The point defect Sn$_{As}$ in La$_2$AsSe (I4$_1$/amd) (1 out of 8) was studied in r2SCAN+SOC, where its density of states within about 0.4 eV of the Fermi level equals 0.387 states/eV per atom. Within r²SCAN, the (100) facet of BaAuZn$_2$Si (I4mm) (film 8.8 angstroms in thickness) is found to have a density of states within about 0.2 eV of the Fermi level of 0.438 states/eV per atom. Within HSE, the (11$\bar{2}$0) facet of SrSn$_2$As$_2$ (R$\bar{3}$m) (film 8.4 angstroms in thickness) is found to have a calculated smallest direct gap of 0.595 eV. The (100) facet of BaBiS$_2$F (P4/nmm) (film 8.4 angstroms in thickness) was studied in LDA, where its electron affinity equals 4.29 eV. A two-dimensional crystal of Bi$_2$SbGaTe$_6$ (Pm) (1 layer thick) was studied in HSEsol, where its calculated band gap equals 0.53 eV. The point defect Vac$_{Pt}^{0}$ in Y$_4$PtAl$_3$ (Pmm2) (32-site supercell) was studied in GGA-PBEsol, where its density of states within about 0.4 eV of the Fermi level equals 0.914 states/eV per atom. The point defect Li$_{K}$ in KAcCl$_4$ (P4/mmm) (1 out of 4) was studied in BEEF-vdW (remark: doubtful: it includes the strain energy of another functional's geometry), where its substitution energy equals 1.01 eV. Within HSE, the (10$\bar{1}$1) facet of AlB2-type yttrium diboride (film 15.9 angstroms in thickness) is found to have a density of states within about 0.2 eV of the Fermi level of 0.224 states/eV per atom. Ba$_3$CuIn (C2/m) was studied in GGA-PBEsol, where its bulk modulus equals 15 GPa. lanthanum yttrium oxide (P$\bar{6}$m2) was studied in TM, where its volume equals 20.6 Å³ per atom. The (11$\bar{2}$0) facet of InAuCuBi (P3m1) (film 6.5 angstroms in thickness) was studied in MS-PBEl (remark: doubtful: it includes the strain energy of another functional's geometry), where its surface energy equals 0.67 J/m². NbSnS3Se (P3m1) was studied in HISS, where its density of states within about 0.4 eV of the Fermi level equals 0.278 states/eV per atom. Within GGA-PBEsol, Cu2In2SiS6 (Cc) is found to have a calculated widest gap near the Fermi level of 0.409 eV and a calculated gap between filled and empty levels of 0.409 eV. Ca2AgInSe4 (I-42m) was studied in N12, where its mean electron mass equals 0.22 electron masses. Experiment gives AgNCO (P21/m) a formation enthalpy of -88.3 kJ/mol (298.15 K). Within rVV10, AgNCO (P21/m) is found to have an energy of formation of -0.33 eV per atom. The point defect Vac$_{Ni}^{0}$ (site 3 of 3) in Ni$_7$B$_3$ (P6$_3$mc) (40-site supercell) was studied in HSE, where its density of states within about 0.4 eV of the Fermi level equals 0.329 states/eV per atom. Within LDA, the (110) surface of MgNiN (P4/mmm) (13.2 Å film) (remark: doubtful) is found to have a largest spin moment on one atom of 0.042 μB. Within HLE17, the point defect Zn$_{Tl}$ in ScTlIn$_2$Cl$_6$ (R3) (1 out of 4) is found to have a net spin moment of the cell of 0.993 μB and a largest spin moment on one atom of 0.270 μB. Within GGA-PBEsol, Ba$_3$Zn$_2$P$_4$ (C2/m) is found to have a lattice constant a of 16.35 Å, a lattice constant b of 4.312 Å, a lattice constant c of 6.941 Å, a density of 4.942 g/cm³, a mean distance to the nearest neighbour of 2.654 Å and a β of the conventional cell of 113.7 °. The (10-10) surface of Sc3ZnAl3Si2 (P-62m) (17.4 Å film) was studied in HISS, where its density of states within about 0.2 eV of the Fermi level equals 0.291 states/eV per atom. rocksaline MgWN$_2$ was studied in r²SCAN, where its calculated band gap equals 1.20 eV. Within r2SCAN+D3(BJ)-ATM, the (100) facet of B$_2$NP (Pmn2$_1$) (film 10.0 angstroms in thickness) is found to have an electron affinity of 4.00 eV. Within HSE, the (110) surface of RbAg3Te2 (C2/m) (13.0 Å film) (remark: doubtful: it includes the strain energy of another functional's geometry) is found to have a surface energy of 0.23 J/m². The point defect Sn$_{Si}$ (6-fold site) in Ni$_3$Si$_4$ (R$\bar{3}$m) (1 out of 16) was studied in HSE, where its density of states within about 0.4 eV of the Fermi level equals 0.237 states/eV per atom. Within HSE, CuAsSe$_2$ (Pna2$_1$) is found to have a calculated smallest direct gap of 0.835 eV. Within LDA, the point defect Cl$_{Te}$ (next to 3 In) in AgIn$_2$Te$_3$I (Cm) (8.33% Cl-doped) (remark: doubtful) is found to have a calculated widest gap near the Fermi level of 0.205 eV. Within HSE12+SOC, CdHg$_2$S$_2$Se (Cmc2$_1$) is found to have a calculated widest gap near the Fermi level of 1.073 eV and a calculated gap between filled and empty levels of 1.073 eV. The point defect Ca$_{Rh}$ in TiRh$_3$ (Pm$\bar{3}$m) (1 out of 24) was studied in PET-MAD-S 1.6 (machine-learned potential), where its substitution energy equals 2.01 eV. Within GGA-PBEsol, the (11-20) surface of Hf2GaN (R3m) (6.3 Å film) is found to have a calculated band gap of 0.00 eV. A two-dimensional crystal of W$_4$MoS$_6$Te$_4$ (Cm) (thickness of 2 layers) was studied in HSE06+D3(BJ), where its calculated band gap equals 1.23 eV. Sn substituting for As in HfCo4As2 (P42/mnm) (1 in 8) was studied in r²SCAN, where its lattice constant a equals 7.041 Å, its lattice constant c equals 3.812 Å, its mean distance from the doped site to its 6 nearest neighbours equals 2.481 Å and its change in volume per atom equals 1.955 %. In$_4$AlGaAs$_4$Sb$_2$ (C2/m) was studied in GGA-PBEsol, where its density of states within about 0.4 eV of the Fermi level equals 0.462 states/eV per atom and its energy of mixing from In2AlAs2Sb and In2GaAs2Sb in the P-3m1 structure equals -0.067 meV/atom.